Computed values

According to PBEsol, orthorhombic Al$_{5}$N$_{3}$O$_{3}$ (space group Pmm2, No. 25) has a ΔH$_{f}$ of -2.08 eV per atom.

At the HSE06 level, AuPbSb (space group F-43m) shows a ΔH$_{f}$ of -0.04 eV per atom.

According to rVV10, SbSeS (space group Cm) has a ΔH$_{f}$ of -0.24 eV per atom.

According to r2SCAN, β1-AlCu$_{3}$ (biaxially strained by +1% in the (111) plane) has a N(E) within ~0.2 eV of E$_{F}$ of 0.258 states/eV per atom, an average Fermi velocity of 12.15 10⁵ m/s, an energy relative to the unstrained structure of 2.552 meV per atom and a mean biaxial stress (tension positive) of 3.388 GPa.

At the PET-OMAD-S (machine-learned potential) level, TaNb (space group Fd-3m) shows a Hill shear modulus of 21.73 GPa, a Hill-averaged Young's modulus of 62.37 GPa, an elastic modulus C$_{11}$ of 194.7 GPa, an elastic modulus C$_{12}$ of 143.9 GPa, an elastic modulus C$_{44}$ of 19.58 GPa and a Poisson's ratio ν$_{H}$ in the Hill approximation of 0.435.

According to PBEsol, hexagonal InAgTi$_{4}$N$_{2}$ (space group P$\bar{6}$m2, No. 187) has a lowest zone-center optical phonon frequency (negative if imaginary) of 71.01 cm⁻¹, a basal-plane resistivity due to electron-phonon scattering at 300 K of 40.87 μΩ·cm, a c-axis electron-phonon resistivity at 300 K of 55.00 μΩ·cm, an e-ph coupling constant of 0.538 and a conduction-electron mean free path at 300 K of 6.173 nm.

According to LDA, ilmenite-type magnesium metastannate (space group R$\bar{3}$, No. 148) (remark: doubtful: it includes the strain energy of another functional's geometry) has a ΔH$_{f}$ of -2.48 eV per atom.

At the HSE06 level, half-Heusler CoVGe shows a calculated minimum vertical band gap of 2.084 eV.

At the HSE06 level, RbCu3O2 (space group P-3m1) shows a ΔH$_{f}$ of -0.78 eV per atom.

At the r2SCAN level, monoclinic ordered CdSnS$_{1.5}$Se$_{0.5}$ (space group Cm, No. 8) shows a ΔH$_{f}$ of -0.57 eV per atom.

At the PET-OMat-S (machine-learned potential) level, monoclinic B$_{5}$P$_{2}$AsBi$_{2}$ (space group C2, No. 5) (at 5 gigapascals) shows a cell volume per atom of 14.7 A^3/atom.

According to HSE06, orthorhombic PtRuW$_{2}$ (space group Pmmm, No. 47) has a ΔH$_{f}$ of -0.15 eV per atom.